r²SCAN run on Zn₆La₂Si₃ (space group P6̄2m) finished: Si 3p electron count per atom (filled states) = 3.6, band center ε_3p − EF of occupied Si states = -3.33 eV
r²SCAN+rVV10 run on Ba6PdPt2 (space group P-31m) finished: Im ε_inter at ħω = 0.5 eV = 30, Im ε_inter at ħω = 0.75 eV = 22, Im ε_inter at ħω = 1 eV = 17, Im ε_inter at ħω = 1.25 eV = 14, Im ε_inter at ħω = 1.5 eV = 11, Im ε_inter at ħω = 2 eV = 7.9